Calculated properties

According to r2SCAN+rVV10+SOC, monoclinic SnGe<sub>2</sub>Sb<sub>6</sub>S<sub>3</sub>Te<sub>9</sub> (Cm, #8) (remark: doubtful: it includes the strain energy of another functional's geometry) has an energy of mixing from GeSb2STe3 and SnSb2STe3 in the R3m structure of -0.314 meV/atom.
According to r2SCAN+rVV10+SOC, monoclinic Sn<sub>2</sub>GeSb<sub>6</sub>S<sub>3</sub>Te<sub>9</sub> (Cm, #8) (remark: doubtful: it includes the strain energy of another functional's geometry) has an energy of mixing from GeSb2STe3 and SnSb2STe3 in the R3m structure of -0.315 meV/atom.